DFT results

* La2AuAs4 (Pm): DFT (r2SCAN) ΔEf -1.0 eV atom⁻¹
* NiRh3 (Pm-3m): DFT (r2SCAN) ΔEf 0.0 eV atom⁻¹
* Ti3C2Bi2 (R-3m): DFT (r2SCAN) ΔEf -0.7 eV atom⁻¹
* CaTi2O5 (Pbam): hybrid DFT (HSE06) ΔEf -3.3 eV atom⁻¹
* ScRhZrRuTe2 (P21/m): DFT (r2SCAN) ΔEf -0.8 eV atom⁻¹
* Zn2AlPN4 (I-4): DFT (r2SCAN) ΔEf -0.9 eV atom⁻¹
* CrVO3 (Ibca): r2SCAN+U ΔEf -2.4 eV atom⁻¹
* Li8Cu7In16S32 (P-4), non-spin-polarized: DFT (r2SCAN) ΔEf -0.9 eV atom⁻¹
* Bi3SnTa3WO16 (P-1): DFT (r2SCAN) ΔEf -2.3 eV atom⁻¹
* Gd4SiO4(AsO4)3 (P-4m2): DFT (r2SCAN) ΔEf -2.7 eV atom⁻¹
* CaNiBN (P4/nmm): DFT (r2SCAN) ΔEf -1.0 eV atom⁻¹
* DyHCl (P4/nmm): DFT (r2SCAN) ΔEf -1.4 eV atom⁻¹
* CsNi16Al10Te2 (P4/mmm): DFT (r2SCAN) ΔEf -0.6 eV atom⁻¹
* ThZnAsN (P4/nmm): r2SCAN+rVV10 ΔEf -1.3 eV atom⁻¹
* SrLuScGa2OS6 (P312): r2SCAN+rVV10 ΔEf -1.8 eV atom⁻¹
* Cd2Zn4(NH2)3F9 (Pmn21): hybrid DFT (HSE06) ΔEf -1.5 eV atom⁻¹
* Li4BiCu3Sb6S14 (P3): DFT (r2SCAN) ΔEf -0.5 eV atom⁻¹
* Mo24Si47 (C2), no spin: DFT (r2SCAN) ΔEf -0.4 eV atom⁻¹
* Sc4CoSb4 (P-43m): DFT (r2SCAN) ΔEf -0.9 eV atom⁻¹
* Zr2In (P63/mmc): DFT (r2SCAN) ΔEf -0.3 eV atom⁻¹
* Gd2Cr3O12 (Fddd): DFT (r2SCAN) ΔEf -2.5 eV atom⁻¹
* Li2MgZn2Sn2S8 (P-4): DFT (r2SCAN) ΔEf -1.0 eV atom⁻¹
* LaZnAsO (R-3m): DFT (r2SCAN) ΔEf -2.1 eV atom⁻¹
* TaCo (Pnma): DFT (r2SCAN) ΔEf -0.1 eV atom⁻¹